First-principles data

compound & functional & remark & common logarithm of the unimolecular rate coefficient in the high-pressure limit (s⁻¹), 200 °C & common logarithm of the unimolecular rate coefficient in the high-pressure limit (s⁻¹), 300 °C & common logarithm of the unimolecular rate coefficient in the high-pressure limit (s⁻¹), 400 °C \\
\hline
gas-phase reaction SeH(vinyl) → Se + C2H4 & transition-state theory on ωB97M-V//PBE0-D3(BJ) & not checked against measurements; spin-contaminated; the products need a change of spin & -7.8 & -4.1 & -1.5 \\
gas-phase reaction SnCl3(NHiPr) → SnHCl3 + HN=CMe2 & transition-state theory on ωB97M-V//PBE0-D3(BJ) & not checked against measurements & -10.4 & -6.3 & -3.3 \\
gas-phase reaction Hf(NMe2)4 → HfH(NMe2)3 + MeN=CH2 & transition-state theory on r2SCAN-D4//PBE0-D3(BJ) & not checked against measurements; the saddle lies below the separated products & -6.6 & -3.2 & -0.8 \\
gas-phase reaction InH2Ph → InH + C6H6 & transition-state theory on PBE0-D3(BJ) & not checked against measurements & -10.7 & -6.5 & -3.5 \\